Calculated properties

[r2SCAN+rVV10] fluorinated (-111)-oriented slab of monoclinic ZrO₂ with 18.0 × 10¹⁴ fluorine atoms per cm², top Zr atom (originally bonded to already come out onto the surface, 6.4 Å from its site, and has 6 F) carrying 1 PMe3, in a rebuilt form of the surface, 1.33 nm² cell (remark: a state may be metastable; the surface has many rebuilt forms, and lower ones may exist; the surface is metastable, as it has a lower form): Bader charge of the Zr atom = 2.71 e, total Bader charge of the ligands = 0.25 e, outward displacement of the Zr atom = -1.27 Å, length of the Zr atom's shortest bond to the surface = 2.18 Å, number of the Zr atom's remaining bonds to the surface = 4
[r2SCAN+rVV10] β-ZrF4(100), top Zr atom (originally bonded to 6 F) carrying 2 Me2amd (the surface has 2 F fewer; Me2amd = N,N'-dimethylacetamidinate), 1.54 nm² cell (remark: a state may be metastable): Bader charge of the Zr atom = 2.77 e, total Bader charge of the ligands = -0.91 e, outward displacement of the Zr atom = 0.19 Å, length of the Zr atom's shortest bond to the surface = 2.12 Å, number of the Zr atom's remaining bonds to the surface = 5
[r2SCAN+rVV10] amorphous ZrF4, top Zr atom (originally bonded to 6 F) carrying 2 acac (the surface has 2 F fewer), 1.39 nm² cell (remark: a state may be metastable; crowded by its periodic images; one site of one small amorphous model): Bader charge of the Zr atom = 2.86 e, total Bader charge of the ligands = -1.10 e, outward displacement of the Zr atom = -0.05 Å, length of the Zr atom's shortest bond to the surface = 2.10 Å, number of the Zr atom's remaining bonds to the surface = 5